DFT results

| formula | symmetry | case | functional | remark | result |
|---|---|---|---|---|---|
| InBiSb2Se2Te4 | Pm | - | r²SCAN | doubtful: the gap is so narrow that the bands may be inverted | direction-averaged hole mass m_h (harmonic mean) 0.258 m₀ |
| W3MoS6Se2 | Cm | - | LDA | - | direction-averaged hole mass m_h (harmonic mean) 0.677 m₀ |
| WMoSSe3 | Pmn2_1 | 2D sheet, 2-layer-thick film | r2SCAN+D3(BJ) | - | direction-averaged hole mass m_h (harmonic mean) 1.287 m₀ |
| Sb2Se3 | Pnma | 2D sheet, 2-layer-thick film | PBE+D3(BJ) | - | direction-averaged hole mass m_h (harmonic mean) 0.781 m₀ |
| CsRbAgSbCl6 | F-43m | - | LDA (VWN) | - | direction-averaged hole mass m_h (harmonic mean) 0.356 m₀ |
| In2Al3As5 | R3m | - | PBEsol | - | direction-averaged hole mass m_h (harmonic mean) 0.133 m₀; Hill-averaged shear modulus G_H 33.36 GPa; E_Hill 85.41 GPa; elastic tensor component C11 115.4 GPa; elastic tensor component C12 42.27 GPa |
| Ga5P3NAs | Cm | - | PBE | doubtful: the gap is so narrow that the bands may be inverted | direction-averaged hole mass m_h (harmonic mean) 0.105 m₀ |
| PVO4 | I-4 | - | WC | doubtful | direction-averaged hole mass m_h (harmonic mean) 6.512 m₀ |
| W2S3Se | Pmn2_1 | 2D sheet, 1L | LDA | - | direction-averaged hole mass m_h (harmonic mean) 0.449 m₀ |
| Bi3SbTe6 | Cm | 2D sheet, 2-layer-thick film | r2SCAN+D4 | - | direction-averaged hole mass m_h (harmonic mean) 0.675 m₀ |
| Pb8SeS3Te4 | R-3m | - | PBEsol | - | direction-averaged hole mass m_h (harmonic mean) 0.105 m₀; excess enthalpy over a mechanical mixture of R-3m Pb2SeTe and R-3m Pb2STe 1.988 meV per atom |
| K2Na3Cl5 | I4/mmm | - | PBEsol | doubtful | direction-averaged hole mass m_h (harmonic mean) 2.096 m₀ |
| Al4P3As | R3m | - | LDA | - | direction-averaged hole mass m_h (harmonic mean) 0.330 m₀ |
| BaSrHfTiO6 | F-43m | - | PBE | doubtful | direction-averaged hole mass m_h (harmonic mean) 1.227 m₀ |
| BiSb5Se3Te6 | Cm | - | r²SCAN | doubtful: the gap is so narrow that the bands may be inverted | direction-averaged hole mass m_h (harmonic mean) 0.106 m₀ |
| HfZr2SnS8 | Cm | - | PBE+D3(BJ) | - | direction-averaged hole mass m_h (harmonic mean) 0.638 m₀ |